Simulation summary

r2SCAN with HSE06 band edges predicts that Re on Al's site in InAlP2 [P-4m2] (remark: spin-orbit coupling matters here, and is left out; less sure for a partly filled d or f shell) has a (2+/+) double donor level above the valence band of 0.33 eV, a (2+/+) double donor level below the conduction band of 1.94 eV, a (+/0) donor level above the valence band of 0.78 eV, a (+/0) donor level below the conduction band of 1.49 eV, a (0/−) acceptor level above the valence band of 1.82 eV and a (0/−) acceptor level below the conduction band of 0.44 eV.
r2SCAN ΔSCF gives an O atom (neighbours Ga at 1.82 Å (which has 4 O), Ga at 1.88 Å (5 O), Zn at 2.06 Å (5 O)) in a-InGaZnO (In:Ga:Zn = 1:4:1) (defect-free, quenched sample 8) (remark: not checked against measurements; a learned potential made the glass) an O 1s binding energy relative to the average for oxygen in the defect-free film of -0.24 eV.
CCSD(T) with measured sublimation enthalpies and rev-vdW-DF2's formation energy of the solid predicts that the reaction Ni(CH2CHCH2)2(g) + SiH2I2(g) → NiSi(s) + 3 C2H2(g) + 3 H2(g) + I2(g) has a ΔH(298 K) of reaction of 5.56 eV.
optB88-vdW on rev-vdW-DF2 geometries predicts that an ordered monolayer of the phosphonic acid C8H19O3P (R-PO(OH)2 → RPO3H* + ½ H2, R = octyl) on β-Mo2N, clean (001) surface (3.69 molecules per nm², 2 per cell) (remark: not checked against measurements; r2SCAN+rVV10's magnetism here may be an artefact; noisy by about 0.05 eV) has a bare-substrate work function of 4.15 eV.